DFT results

Ba2Zr6BCl17 (I4/m), +2.4% biaxial strain in the (110) plane, other dimensions held by DFT-PBEsol -> mean electron mass 1.62 electron masses
Hg2TeO3 (Pma2) by PBE+D3(BJ) -> mean electron mass 0.67 electron masses
Ga5AlN6 (Cm), -1.5% biaxial strain in the (001) plane by DFT-PBE -> mean electron mass 0.19 electron masses
NaLiNb2O6 (R3) by DFT-PBE -> mean electron mass 1.47 electron masses
α-Li3N by DFT-r2SCAN (remark: doubtful) -> mean electron mass 0.36 electron masses
ScInGa2O6 (R3) by DFT (LDA) -> mean electron mass 0.31 electron masses
Li2ScSbS4 (C2/m) by DFT-PBEsol -> mean electron mass 0.83 electron masses
double perovskite Rb2AgSbCl6, +2.4% biaxial strain in the (111) plane by DFT-PBEsol -> mean electron mass 0.35 electron masses
GeHfO4 (P-3m1), P3m1 order with 38% unlike pairs by DFT-r2SCAN -> mean electron mass 0.47 electron masses
Lu2Si2O7 (C2/m), on the lattice of Sc2Si2O7 by DFT-PBE -> mean electron mass 0.48 electron masses
MgZnTe2 (P-4m2), +2.4% biaxial strain in the (110) plane by SCAN -> mean electron mass 0.14 electron masses
In2AlP2As (Imm2), on the lattice of In2GaP2As by mBJ -> mean electron mass 0.14 electron masses